Simulation summary

According to DFT-HSE06, O vacancy with added S near the amorphous HfO2/amorphous In2O3 interface (within non-crystalline HfO2, 0.0 Å from interface no. 1) (remark: one site in one model; the defect moves or rebonds away from this site; its depth differs with its charge) has a net spin moment (charge state +5) of 1 μB, a length of the S atom's shortest bond, to O (charge state +5) of 1.522 Å, an intrinsic atomic orbital (IAO) charge of the S atom (charge state +5) of 1.26 e and a largest Hirshfeld spin of one atom, on S (charge state +5) of 0.38 μB.